DFT-r2SCAN gives an O atom (bonded to 3 In and 1 Ga at 1.95 to 2.18 Å) in In-Ga-O in the amorphous phase (In:Ga at. ratio 2:1) (quenched, defect-free, sample ID 2) (remark: such values missed their lab check; a learned potential made the glass) a ¹⁷O quadrupolar coupling constant C_Q of -1.76 MHz and a η$_{Q}$ of 0.66.
rev-vdW-DF2 predicts that a 4-atom Rh cluster on a free monolayer of MoS2, with one top S in 16 missing (lowest form found, unreacted with the surface) (remark: the same calculation in r2SCAN+rVV10 missed its lab check; each separated part has a vacancy of its own; rests on an intact structure that is metastable against reacting with the surface) has an energy gain per atom on clustering of isolated adatoms (positive if clustering is favourable) of -0.49 eV, an energy to remove one atom from the cluster as an isolated adatom of -0.90 eV and a splitting energy into 2-atom + 2-atom adsorbed clusters of 0.00 eV.
PBE0-D3(BJ) gives the gas-phase reaction MoCl4(PMe3)2 + H2 → MoHCl3(PMe3)2 + HCl a modulus of the imaginary harmonic frequency of the transition structure of 423 1/cm, a TS H-H distance (bond cleaved) of 1.615 Å, an interatomic distance between molybdenum and chlorine in the transition state, for the bond that breaks of 2.787 Å, a r‡(Cl···H), forming of 1.317 Å and a r‡(Mo···H), forming of 1.714 Å.
DFT-HSE06 gives interstitial H near the interface of Al2O3 on GaN(0001) (0.6 Å into the amorphous Al2O3 from interface 1, the Ga face, (0001), of GaN against Al2O3, bonded to 1 O at charge +1, bonded to 1 Al at charge -1, Fermi level at the VBM of GaN, against H2 molecules) (remark: one site in one model; not checked against measurements) a ΔE$_{f}$, charge state 0 of 2.70 eV.
DFT-r2SCAN gives cleavage through a sheet of Sb on Al sites in the (111) plane of Al (Fm-3m) (3.63 Sb per nm² or 1 per 4 primitive cells of the plane, neutral cell, cut between atomic planes 2.30 Å apart) (remark: not checked against measurements) a relaxed W$_{sep}$ (total for the two surfaces) of 1.019 J/m².
LAK on r2SCAN geometries gives a Ga atom (neighbours O at 1.86, 1.86, 1.89 and 1.99 Å; nearest metal Ga at 3.05 Å; 3.23 Å from the defect) at an O vacancy (charge +1; the missing O was bonded to 3 Ga; nearest metals Ga at 1.6 Å, Ga at 1.9 Å, Ga at 2.1 Å, Zn at 3.2 Å and Ga at 3.2 Å) in amorphous Ga-Zn oxide (Ga:Zn = 2:1) (remark: a learned potential made the glass; this form is never the stable one in HSE06) an integrated s spin density within the atom's PAW sphere of 0.003 electrons, a p spin population ρ$_{p}$ inside the atom's PAW sphere of 0.003 electrons and an on-site d spin population (PAW sphere) of 0.001 electrons.
DFT-PBEsol predicts that polar orthorhombic (Pca21) Hf0.5Zr0.5O2 with Y on 12.5% of the cation sites and Nb on 12.5% of the cation sites (stress-free, one quasi-random Hf12Zr12Y4Nb4O64 cell, single domain, axis 1 the long one and 3 along the polarization as counted from fluorite) (remark: not checked against measurements) has a piezoelectric coefficient d$_{33}$ of -2.7 pm/V, a piezoelectric coefficient d$_{31}$ of -4.3 pm/V, a piezoelectric coefficient d$_{32}$ of -2.5 pm/V, a piezoelectric coefficient d$_{15}$ of -3.9 pm/V, a piezoelectric coefficient d$_{24}$ of 10.3 pm/V and a d$_{33,f}$ with in-plane substrate clamping, along c of -4.76 pm/V.
harmonic transition-state theory on rev-vdW-DF2 predicts that the reaction NiO(EtCp)* → NiO* + (EtCp)* on Ni(111) (remark: this method missed its lab check on barriers; the saddle has no imaginary mode on a rigid slab; close to its periodic image, so may depend on the cell's size; DFT didn't follow the whole path) has a decadic logarithm of the forward rate coefficient in s⁻¹ at 200 °C of 7.4, a decadic logarithm of the forward rate coefficient in s⁻¹ at 300 °C of 8.3, a decadic logarithm of the forward rate coefficient in s⁻¹ at 400 °C of 8.9 and a common logarithm of the rate constant of the back reaction in s⁻¹ per site, at 300 °C and unit coverages of 9.8.
DFT-r2SCAN gives an O atom (bonded to 1 In and 3 Zn; 3.06 Å from the defect) at interstitial H (charge +1; as a hydroxyl; nearest metals Zn at 2.4 Å, Zn at 2.4 Å, Zn at 2.6 Å, Zn at 2.7 Å and Zn at 2.7 Å) in In-Zn-O in the amorphous phase (In:Zn at. ratio 1:5) (remark: such values missed their lab check; a learned potential made the glass) a ¹⁷O quadrupolar coupling constant C_Q of 1.84 MHz and a η$_{Q}$ of 0.43.
ωB97M-V//ωB97X-D3(BJ) gives the reaction IrH2Cl2(g) → IrHCl2(g) + H(g) (remark: not checked against measurements) a bond dissociation energy (BDE) at 0 K of 2.71 eV.
DFT-r2SCAN gives Be$_{\mathrm{B}}$ in zinc-blende boron monophosphide (charge state -1) a distance between Be and its 4 nearest P neighbours of 2.04 Å and a Be–P bond-stretching stiffness for each of the 4 P atoms closest to Be of 9.2 eV/Å².
DFT (LDA) predicts that w-ZnO:Sr with Sr at 8.33% of cation sites (fully relaxed, single Zn$_{44}$Sr$_{4}$O$_{48}$ SQS, single domain) (remark: not checked against measurements) has a piezoelectric constant e$_{33}$ of 1.36 C/m2, a piezoelectric constant e$_{31}$ of -0.65 C/m2, a piezoelectric constant e$_{15}$ of -0.51 C/m2 and an effective piezoelectric stress coefficient e$_{31}$,f of a clamped film of -1.43 C/m2.
DFT-PBEsol predicts that ZrO$_{2}$ in the antipolar Pbca structure with a cation-site Ti doping level of 6.25% (epitaxial constraint: polar phase (111), biaxial strain 0%, orientation of lowest energy for this phase, 1 SQS, Zr$_{30}$Ti$_{2}$O$_{64}$) (remark: not checked against measurements) has a shortest axis of the pseudocubic unit cell of 5.010 Å, an intermediate pseudo-cubic cell parameter of 5.058 Å and a long-axis lattice parameter of the pseudocubic cell of 5.239 Å.
DFT-r2SCAN gives near-interfacial V_O defect with one F atom added, a-Al$_{2}$O$_{3}$ on a-InGaZnO$_{4}$ (6.6 Å into the a-InGaZnO$_{4}$ from interface 2) (remark: one site in one model; a lower structure may be missing; includes a wider rearrangement of the stack; not checked against measurements) an E$_{b}$ (positive if bound) vs. interstitial F 6.3 Å into amorphous InGaZnO$_{4}$, E$_{F}$ at the conduction band minimum of amorphous InGaZnO$_{4}$ of 1.31 eV.
HISS gives Zn$_{\mathrm{Si}}$ in β-trisilicon tetranitride (overall spin moment 2 μB when the defect charge is 0, 1 μB when it is -1) (remark: such barriers missed their lab check, and real ones can be far lower) a Marcus activation energy for hole capture by the defect in charge state -1 of 0.01 eV.
harmonic transition-state theory on RPBE//rev-vdW-DF2 predicts that the reaction Ru(chd)(CO)* → Ru(chd)* + CO* on Ru/Si-terminated CsCl-type RuSi(110) (chd: 1,3-cyclohexadiene) has a decadic logarithm of the forward rate coefficient in s⁻¹ at 200 °C of 4.5, a decadic logarithm of the forward rate coefficient in s⁻¹ at 300 °C of 6.0, a decadic logarithm of the forward rate coefficient in s⁻¹ at 400 °C of 7.0 and a common logarithm of the rate constant of the back reaction in s⁻¹ per site, at 300 °C and unit coverages of 5.3.